Simulation summary

According to r²SCAN, Sc2MgGa3 [Fmmm, #69] has a states at the Fermi level per eV per atom of its element (Sc 3d) of 0.89, a states at the Fermi level per eV per atom of its element (Ga 4s) of 0.022 and a states at the Fermi level per eV per atom of its element (Ga 4p) of 0.22.
According to r²SCAN, Ba2Ni2Zn7 [P-1] has a states at the Fermi level per eV per atom of its element (Ba 5d) of 0.71, a states at the Fermi level per eV per atom of its element (Ni 3d) of 0.46 and a states at the Fermi level per eV per atom of its element (Zn 3d) of 0.007.
At the r²SCAN level, NiTi2S4 [C2/m, #12] shows a states at the Fermi level per eV per atom of its element (Ni 3d) of 0.40, a states at the Fermi level per eV per atom of its element (Ti 3d) of 0.71 and a states at the Fermi level per eV per atom of its element (S 3p) of 0.074.
According to r²SCAN, Sc3Pt [Pnma] has a states at the Fermi level per eV per atom of its element (Sc 3d) of 1.13 and a states at the Fermi level per eV per atom of its element (Pt 5d) of 0.14.
According to r²SCAN+rVV10, LaZrSb [P4/nmm, #129] has a states at the Fermi level per eV per atom of its element (La 5d) of 0.60, a states at the Fermi level per eV per atom of its element (La 4f) of 0.054, a states at the Fermi level per eV per atom of its element (Zr 4d) of 0.80, a states at the Fermi level per eV per atom of its element (Sb 5s) of 0.006 and a states at the Fermi level per eV per atom of its element (Sb 5p) of 0.043.
At the r²SCAN level, HfNi4Al3 [R-3m, #166] shows a states at the Fermi level per eV per atom of its element (Hf 5d) of 0.84, a states at the Fermi level per eV per atom of its element (Ni 3d) of 0.51 and a states at the Fermi level per eV per atom of its element (Al 3p) of 0.27.
At the r²SCAN level, PuNi3-type PrNi3 shows a states at the Fermi level per eV per atom of its element (Pr 5d) of 0.42 and a states at the Fermi level per eV per atom of its element (Ni 3d) of 0.71.
According to r²SCAN, Ir2WAl [P4/mmm, #123] has a states at the Fermi level per eV per atom of its element (Ir 5d) of 0.16, a states at the Fermi level per eV per atom of its element (W 5d) of 0.37 and a states at the Fermi level per eV per atom of its element (Al 3p) of 0.054.
According to r²SCAN, Fe2Pt8Zn [C2/m, #12] has a states at the Fermi level per eV per atom of its element (Fe 3d) of 0.75, a states at the Fermi level per eV per atom of its element (Pt 5d) of 0.57 and a states at the Fermi level per eV per atom of its element (Zn 3d) of 0.008.
At the r²SCAN level, BaPtCu2 [R3m, #160] shows a states at the Fermi level per eV per atom of its element (Ba 5d) of 0.52, a states at the Fermi level per eV per atom of its element (Pt 5d) of 0.30 and a states at the Fermi level per eV per atom of its element (Cu 3d) of 0.15.
At the r²SCAN level, ordered Mn5Ge1.5Si1.5 [P-62m, #189] shows a states at the Fermi level per eV per atom of its element (Mn 3d) of 0.44, a states at the Fermi level per eV per atom of its element (Ge 4s) of 0.017, a states at the Fermi level per eV per atom of its element (Ge 4p) of 0.15 and a states at the Fermi level per eV per atom of its element (Si 3p) of 0.15.
At the r²SCAN level, YNi4Ge2 [P42/mnm, #136] shows a states at the Fermi level per eV per atom of its element (Y 4d) of 0.73, a states at the Fermi level per eV per atom of its element (Ni 3d) of 0.90, a states at the Fermi level per eV per atom of its element (Ge 4s) of 0.031 and a states at the Fermi level per eV per atom of its element (Ge 4p) of 0.53.